HSE06 predicts that Zn on Ga's site next to a vacancy of N in wurtzite GaN [P63mc] (charge +1, spin 1/2, about Cs symmetry, nucleus: Ga with 4 N at 1.93 to 2.00 Å, 5.28 Å from the atom with the most spin, mean of 2 alike) (remark: this charge is never the stable one; rough, as it's sensitive to the k-mesh; the isotropic part lacks core polarization) has a principal value of A(⁶⁹Ga) closest to zero of 17.3 MHz, a gallium-69 hyperfine parameter along the principal axis of second-strongest coupling of 17.5 MHz and a ⁶⁹Ga A-tensor eigenvalue of largest magnitude of 22.3 MHz.
HSE06 gives a Re substitutional on Ga in beta-Ga₂O₃ (charge +2, spin 1, on the Ga site with 6 O at a mean 2.00 Å, about C1 symmetry, nucleus: Ga with 6 O at 1.90 to 2.18 Å, 3.14 Å from the atom with the most spin) (remark: the isotropic part lacks core polarization) a principal value of A(⁶⁹Ga) closest to zero of 60.5 MHz, a gallium-69 hyperfine parameter along the principal axis of second-strongest coupling of 60.7 MHz and a ⁶⁹Ga A-tensor eigenvalue of largest magnitude of 66.6 MHz.
HSE06 gives a Ti substitutional on Ga in zinc-blende GaAs [F4̄3m] (charge 0, spin 1/2, about D2d symmetry, nucleus: Ga with 4 As at 2.45 to 2.46 Å, 4.01 Å from the atom with the most spin, mean of 4 alike) (remark: the isotropic part lacks core polarization) a principal value of A(⁶⁹Ga) closest to zero of -0.42 MHz, a gallium-69 hyperfine parameter along the principal axis of second-strongest coupling of 1.41 MHz and a ⁶⁹Ga A-tensor eigenvalue of largest magnitude of 1.63 MHz.